Calculated properties

## polar orthorhombic (Pca21) HfO2, clamped to the polar phase's (111) plane at +3% biaxial strain, in its own lowest orientation
PBEsol results
remark: not checked against measurements
shortest edge of the pseudocubic cell: 5.082 Å
middle edge of the pseudocubic cell: 5.088 Å
longest edge of the pseudocubic cell: 5.303 Å

## bare Ru(0001), reaction HfCp(NMe2)3 → C11H22HfN3* + H* (by C-H scission; HfCp(NMe2)3 = (cyclopentadienyl)tris(dimethylamido)hafnium) at a full inhibitor layer of benzotriazole (bound by benzotriazole → C6H5N3*; 1.9 per nm²), less one molecule per cell,, 1.57 nm² cell, gas at 10 Pa
transition-state theory on optB88-vdW//r2SCAN+rVV10 results
remark: not checked against measurements; a spectator ligand has slipped on or left its metal; assumes that the H is carried off; with estimated vibrations
log10 of the net rate per site in s⁻¹, ignoring competing reactions (150 °C): 3.7
log10 of the net rate per site in s⁻¹, ignoring competing reactions (250 °C): 1.9
log10 of the net rate per site in s⁻¹, ignoring competing reactions (350 °C): 0.5

## polar orthorhombic HfO₂ (space group Pca2_1) with compensating V_O on 3.12% of O sites and Sr on 6.25% of cation sites, the dopants filling adjacent cation planes normal to the b axis in turn, Hf₃₀Sr₂O₆₂ periodic cell, no epitaxial constraint, relaxed lattice
r2SCAN+rVV10 results
density: 10.061 g/cm³
effective polar phonon frequency: 298 cm-1

## fluorine substituting for oxygen in amorphous Ga₂O₃, site average
HSE06 (relaxed in HSE06) results
remark: a learned potential made the glass; not checked against measurements
transition level below conduction band (+1/-1): 0.06 eV

## bare Cu(100), ordered monolayer of the thiol C11H24OS (R-SH → RS* + ½ H2, R = 11-hydroxyundecyl), 5.26 molecules per nm², 2 per cell
r2SCAN+rVV10 on rev-vdW-DF2 geometries results
remark: this kind of calculation missed its lab check; without the metal adatoms that real thiolates bind; such changes were mostly too negative
change in work function on coating: -1.31 eV

## the aqueous cleavage of the Si-N bond of SiF-NH at a corner of the cage Si4(NH)6, whose other corners bear H (a cluster model of silicon nitride) by water (helped by H3PO4), 3 further explicit waters, etchant at 1 mol/L, associative path
LC-ωPBE-D3(BJ)/SMD//B3LYP-D4 results
remark: this method missed its lab check
Gibbs energy of the reactant complex relative to the separated reactants (25 °C): 3.4 kJ/mol
Gibbs energy of the first transition state relative to the separated reactants (Si-O forms, 25 °C): 13.5 kJ/mol
Gibbs energy of the first intermediate relative to the separated reactants (adduct, 25 °C): -9.2 kJ/mol
Gibbs energy of the second intermediate relative to the separated reactants (adduct, 25 °C): -22.1 kJ/mol
Gibbs energy of the third intermediate relative to the separated reactants (adduct, 25 °C): -50.3 kJ/mol
Gibbs energy of the fourth transition state relative to the separated reactants (Si-N breaks, 25 °C): -40.6 kJ/mol

## OH adsorbed on Al-terminated θ-CuAl₂(001), simulation cell of 1.46 nm² in the surface plane
r2SCAN+rVV10//rev-vdW-DF2 results
remark: not checked against measurements; lies above a mixture of thinner and denser layers in rev-vdW-DF2
mean formation energy per adsorbate (2.7 per nm², against H2O(g) and H2(g)): -1.71 eV

## RuAl [Pm-3m], randomly placed interstitial H atoms, 2.8 per 100 lattice sites, atoms at rest, averaged over directions
r2SCAN + Kubo-Greenwood on PBEsol geometries results
remark: not checked against measurements
residual resistivity: 2.2 μΩ cm
residual resistivity per defect concentration: 0.78 μΩ cm per % of sites